With HSE12s, we obtain for Al₄GaIr₅ (space group P4/mmm) (sheared by +4.5% between the [110] and [001] axes) a calculated band-gap energy of 0.00 eV.

With DFT-HSE06, we obtain for BaTiS3 (space group P3m1) a calculated band-gap energy of 1.47 eV. When BaTiS3 (hexagonal, P63cm) is measured, the band gap is 0.3 eV (approximate value).

With HSEsol, we obtain for B2 AuTi (space group Pm3̄m) (external pressure of 7.5 GPa) a calculated band-gap energy of 0.00 eV.

Calculations on InAlB2P4 (space group I-42m) with B1WC yield a calculated band-gap energy of 1.32 eV.